First-principles data

InGaZnO4 (space group P2/m, #10), nitrogen–vacancy defect pair (NO–VZn), with its cations ordered, on the O site with 2 Ga + 2 Zn neighbours at a mean 2.03 Å, net spin 0 μB at charge -1 and 1 μB at charge -2, in a metastable form at charge -1 / HISS (remark: one charge is never the lowest (negative U); a lower electronic state was found) / ΔQ (-1/-2) 2.33 amu^½ Å / largest single-atom relaxation between charge states -1 and -2 0.13 Å
the aqueous reaction HOCl + Ge(OH)(GeH3)3 → HCl + Ge(OH)(GeH3)2(OGeH3), undissociated molecules at 1 mol/L in pure water, no explicit solvent / LC-ωPBE-D3(BJ)/SMD//B3LYP-D4 (remark: checked against only a few measurements) / Gibbs free energy of reaction at 25 °C -280.7 kJ/mol
HfSiO4 (space group I41/amd), Si on Hf's site next to Y on Hf's site, charge -2, spin 1/2, about C1 symmetry, nucleus: Hf with 8 O at 2.03 to 2.31 Å, 3.45 Å from the atom with the most spin / HSE06 (remark: the isotropic part lacks core polarization) / ¹⁷⁷Hf isotropic hyperfine parameter a_iso -1.66 MHz / ¹⁷⁷Hf anisotropic hyperfine parameter b (A∥ = a + 2b) -0.04 MHz
monoclinic HfO2 (space group P21/c, #14), lutetium–niobium defect pair (LuHf–NbHf), charge -1, spin 1/2, about C1 symmetry, nucleus: Hf with 7 O at 2.01 to 2.27 Å, 3.4 Å from the atom with the most spin / HSE06 (remark: hardly checked against measurements for such a metal; the isotropic part lacks core polarization) / principal component of A(¹⁷⁷Hf) with the smallest absolute value 5.26 MHz / ¹⁷⁷Hf A-tensor eigenvalue of intermediate magnitude 5.97 MHz / ¹⁷⁷Hf A-tensor eigenvalue of largest magnitude 7.16 MHz
Al3Zr (space group I4/mmm, #139), unsupported nanowire of diameter 0.79 nm with its axis along [110], made, D023 structure, 16 atoms per repeat, as Al12Zr4, 300 K, current along the wire / RPBE on rescaled r2SCAN geometries (remark: not checked against measurements; very sensitive to the Fermi level; run without spin, though it may be magnetic) / ballistic quantum conductance at ΔE_F = -0.2 eV 4.17 G₀ / ballistic quantum conductance at ΔE_F = -0.1 eV 3.24 G₀ / ballistic quantum conductance at ΔE_F = +0.1 eV 4.17 G₀ / ballistic quantum conductance at ΔE_F = +0.2 eV 4.27 G₀
BN (space group F-43m, #216), carbon–carbon defect pair (CN–CN), charge +1, spin 1/2, about C2v symmetry, nucleus: B with 2 N at 1.51 Å and 2 C at 1.59 Å, 1.59 Å from the atom with the most spin / r2SCAN on HSE06 geometries / ¹¹B quadrupolar coupling constant C_Q 0.77 MHz / atomic spin population (Voronoi partitioning) -0.007 electrons
chlorinated rutile TiO2(110), with 2.6 terminal Cl and 2.6 bridging Cl per nm², etch step *TiCl2 + *O + HF(g) + HF(g) → *TiCl2-F + *O-H + HF(g), where F is shared with Ti (HF splitting its H-F bond over TiCl2 and O, with a second HF as the proton's relay), at a site where one Ti atom starts bonded to O at 1.83, O at 1.84, O at 1.96, O at 2.01, Cl at 2.47, Cl at 2.50 Å, 1.15 nm² cell / r2SCAN+rVV10 (remark: includes the strain of a crowded layer; other bonds change too; sensitive to the slab's thickness; the product isn't quite the equation's) / zero-point energy correction to the reaction energy, from separated reactants to separated products 0.14 eV
entrance-channel complex of gas-phase protonolysis, WO2Cl2 + (CH3)2NNH2 → WO2(CH3N(CH3)NH)Cl + HCl, singlet / PW6B95-D3(BJ)//ωB97X-D3(BJ) (remark: not checked against measurements) / H_rel (298 K, separated reactants as zero) -96.2 kJ/mol
fluorinated α-Al2O3(0001), with 15.3 F per nm², reaction Al* + 3 F* + 3 CH3SH(g) → Al vacancy + Al(SCH3)3(g) + 3 HF(g) at a top Al atom (originally bonded to 3 O and 3 F), 1.37 nm² cell / r2SCAN+rVV10 (remark: this method missed its lab check on which materials etch) / overall reaction energy per atom removed 7.12 eV
conversion of adsorbed Al(CH3)3 and adsorbed RuF5 into adsorbed Al(CH3)3F and adsorbed RuF4 on Al/Ru-terminated RuAl(110) / harmonic transition-state theory on r2SCAN+rVV10//rev-vdW-DF2 (remark: the same calculation in rev-vdW-DF2 missed its lab check on barriers; only an estimate, as no saddle converged; the slab's lower magnetic state isn't used) / log10 of the forward reaction rate per site in s⁻¹ at unit coverages and 200 °C 3.5 / log10 of the forward reaction rate per site in s⁻¹ at unit coverages and 300 °C 4.9 / log10 of the forward reaction rate per site in s⁻¹ at unit coverages and 400 °C 5.9
amorphous gallium-zinc oxide (1:2 Ga:Zn), O atom (neighbours Ga at 1.88 Å (which has 4 O), Ga at 1.88 Å (4 O), Zn at 2.04 Å (3 O); 3.13 Å from the defect) at an O vacancy with one H 2.4 Å away (charge -1; as H on metal; the missing O was bonded to 1 Ga and 3 Zn; the metals nearest to the vacant site are Zn at 1.6 Å, Ga at 1.8 Å, Zn at 2.0 Å, Zn at 2.5 Å and Zn at 3.5 Å) / r2SCAN ΔSCF (remark: not checked against measurements; a learned potential made the glass; metals trap two of the electrons, and in HSE06 such forms are almost never as stable as charge +1; without the cell's charged background, about 0.2 eV higher per unit of positive charge) / O 1s binding energy relative to the average for oxygen in the defect-free film -0.28 eV
H interstitial near the interface of pseudomorphic Al0.5Ga0.5N with GaN(0001), 6.3 Å into the Al0.5Ga0.5N from interface 1, the Ga face, (0001), of GaN against Al0.5Ga0.5N, bonded to 1 Ga + 1 N at charge +1, bonded to 2 Al + 1 Ga at charge -1 / r2SCAN (remark: one site in one model; a metastable level in HSE06; the H stays a proton, with its electrons on the stack's own atoms; its depth differs with its charge; the same calculation in HSE06 missed its lab check) / Fermi level position above the GaN VBM where the stable charge state changes between 0 and -1 1.40 eV
hexagonal 2H-MoSe2 (P63/mmc) with Se sites 1% occupied by Sb (3.2×10²⁰ dopants/cm³), bulk layered crystal, periodic array of neutral dopants, at the undoped r2SCAN+rVV10 lattice, no spin-orbit coupling / LAK on r2SCAN+rVV10 geometries (remark: not checked against measurements) / E_VBM − E_F (pristine host, rigid bands, equal hole concentration) 0.182 eV / N(E_F) of the undoped host with rigid bands at the same hole concentration 2.7e+21 per eV per cm³
gas-phase dissociation Te(OH)(OtBu)⁺ → Te(OH) + OtBu⁺ (rearranged) / ωB97M-V//ωB97X-D3(BJ) (remark: not checked against measurements) / 0 K dissociation energy 0.43 eV
ZrSi2 (space group Cmcm, #63), freestanding 3.96 nm thick membrane with (010) surface orientation, made, 26 atomic layers, both faces Si-terminated and cut 2.14 Å above the next Zr layer, 300 K, current along [100] / r2SCAN (remark: not checked against measurements) / ballistic Landauer conductance per width 16.6 G₀/nm / area-normalized ballistic conductance 0.325 ×10¹⁵ S/m² / ballistic conductance per unit area normalised by its bulk value 0.980 / relative conductivity σ/σ_bulk (constant-τ approximation, same τ for both) 0.816
HF-induced splitting of SnF3-OSn(OH)3 (SnO2 model cluster) at its Sn–O bond under aqueous conditions, 3 further explicit waters, etchant at 1 mol/L, a path on which the metal first binds the new group / LC-ωPBE-D3(BJ)/SMD//B3LYP-D4 (remark: this method missed its lab check; the metal has fewer neighbors than in many solids, so may react far more easily than its film; the metal may hold too few waters; ωB97M-V's barriers on metals are below measured ones; forms with a further bridge, which can be much lower, were left out) / ΔG‡(25 °C, largest rise from reactants or any earlier minimum) 70.5 kJ/mol / log10 k (Eyring, per bond, k in s⁻¹, 25 °C, 1 M etchant) 0.4